Simulation summary

Q: What does r2SCAN with a full core hole give for an O atom (neighbours Zn at 2.04 Å (which has 4 O), In at 2.15 Å (5 O), In at 2.18 Å (5 O), In at 2.26 Å (6 O)) in amorphous ternary oxide containing indium and zinc in a mole ratio of 1 to 3 (quenched, defect-free, sample ID 4, 1 eV broadening applied, energy calibrant: measured ZnO peak) (remark: not checked against measurements; a learned potential made the glass)?
A: The X-ray absorption cross-section σ at O K-edge peak 1 of 3 is 1.27 Mb, the σ_peak (O K-edge, 2nd of 3 peaks) is 0.74 Mb and the O K-edge absorption cross section at the 3rd of 3 peaks is 0.37 Mb.